DFT results

r2SCAN+rVV10 predicts that BiGeNbO6 (space group P312) has an energy above competing phases of 68 meV/atom.
DFT (r2SCAN) gives MgAuIn (space group P42/mmc) a volume of 22.5 Å³/atom.
r2SCAN, from the optical spectrum predicts that In$_4$AuLi (space group P4/nbm) has a plasma energy of the free electrons of 6.63 eV.
DFT (r2SCAN) predicts that BaSi8 (space group P-3m1) has a volume of 22.1 Å³/atom.
HSE06+D3 predicts that TaOBr$_3$ (space group Immm) has a magnetic moment of 0.00 μB/atom.
DFT (r2SCAN) predicts that NbTi$_3$ (space group Cmcm) has a volume of 17.7 Å³/atom.
r2SCAN+rVV10 gives Bi2PoTe2 (space group R-3m) a density of 8.19 g/cm³, an energy above competing phases of 24 meV/atom and a cohesive energy of 2.72 eV/atom.
r2SCAN+rVV10 gives Hf$_2$Cl$_7$ (space group C2) a lowest optical vibration of 38 cm⁻¹ and a highest vibration at Γ, with the longitudinal shift of 381 cm⁻¹.
r2SCAN+rVV10 gives HfTl$_2$Se$_3$ (space group P2$_1$/m) (temperature: 300) a share of the heat-carrying phonons' scattering that is by four-phonon collisions at 300 K by the Boltzmann equation in r2SCAN of 12 % and a free path beyond which half of the heat is carried at 300 K by the Boltzmann equation in r2SCAN of 10.1 nm.
hybrid DFT (HSE06) gives CrAgLiO$_4$ (space group R3) a calculated least direct gap of 3.02 eV.
DFT (r2SCAN) gives TaTi$_2$H$_2$ (space group I4/mmm) a density of 8.03 g/cm³, an energy above competing phases of 77 meV/atom, a cohesive energy of 4.66 eV/atom and a states at Fermi level of 0.65 per eV per atom.
r2SCAN+rVV10 gives InLiSi$_2$As$_4$ (space group I$\bar{4}$) a formation energy of -0.31 eV/atom.
r2SCAN+rVV10 gives rock-salt LuTe (space group Fm-3m) a least plasma energy over polarisations of 6.21 eV, a share of sunlight that a flat surface absorbs of 40 %, a plasmonic quality −ε1/ε2 at 532 nm of 0.33, a reflectance at 532 nm of 37 % and a transmittance of daylight through a film 10 nm thick of 63 %.
r2SCAN+rVV10 gives TaCuRb$_2$Se$_4$ (space group Fddd) a magnetic moment of 0.00 μB/atom.
DFT (r2SCAN) predicts that SnCl$_2$·H$_2$O (space group Pnma) (window: 120 400) has a highest vibration at Γ, without the longitudinal shift of 3716 cm⁻¹.
r2SCAN+rVV10, averaged at 300 K predicts that BaCd2Sb2 (space group P-3m1) has a mean hole mass of 0.29 mₑ.
PBEsol, quasi-harmonic to first order gives Li2La3I5 (space group P-3m1) a mean linear thermal expansion at 300 K by PBEsol of 23.6 10⁻⁶/K and a mean Grüneisen parameter at 300 K by PBEsol of 1.89.
DFT (r2SCAN) predicts that AlLi$_3$P$_2$ (space group P$\bar{4}$m2) (temperature: 600, doping: 20) has a ratio of the best axis's power factor to that of a mix of grains, with holes of 1.09.
r2SCAN+rVV10 predicts that KBS$_2$ (space group R$\bar{3}$c) has a static dielectric constant of 5.9.
DFT (r2SCAN) gives HgAuK$_3$C$_{16}$ (space group P$\bar{6}$m2) a volume of 15.4 Å³/atom.
DFT (r2SCAN) gives Hf$_4$KCN$_4$ (space group R$\bar{3}$m) a magnetic moment of 0.00 μB/atom.
DFT (r2SCAN) predicts that NaKPO$_3$F (space group P2$_1$/m) has a magnetic moment of 0.00 μB/atom.
r2SCAN+rVV10 predicts that Sn$_4$AuCs$_3$ (space group Pmmn) has a hole mass in the heaviest direction of 36.93 mₑ, a holes' distance to the next band at their edge of 0.01 eV, an electrons' least distance to the next band, among the states near their edge of 0.00 eV, a holes' least distance to the next band, among the states near their edge of 0.00 eV, a mean mass of the heavier carrier of 0.62 mₑ and a contrast between the electrons' and the holes' directions of 3.6.
DFT (r2SCAN) predicts that Al$_5$Ni$_3$Mo$_4$B$_4$ (space group I$\bar{4}$m2) has a density of 6.68 g/cm³, an energy above competing phases of 47 meV/atom, a cohesive energy of 5.48 eV/atom and a states at Fermi level of 0.35 per eV per atom.